Computed values

Crystal, Symmetry, Functional, Remark, Percent change of axes for 1 percent of volume (a), Percent change of axes for 1 percent of volume (c)
RuCo3, "P-6m2, #187", r²SCAN, "Frozen waves, with the older PAW data and other k-points and smearing, don't reproduce the mode at 144 cm⁻¹, so its frequency and any shift are doubtful", 0.33, 0.34
Ga3Ca5, "I4/mcm, #140", r²SCAN, -, 0.30, 0.40